| Compound | System | Method | Average DOS within approximately ±0.2 eV of the Fermi level [states/eV per atom] | Mean Fermi velocity ⟨v$_{F}$⟩ [10⁵ m/s] | Spin polarization near E$_{F}$ [%] | max. atomic spin moment m$_{s}$ [μ_B] |
|---|---|---|---|---|---|---|
| δ-FeSe | +1.5% biaxial strain in the (0001) plane | LDA | 1.174 | 2.898 | -43.03 | 2.170 |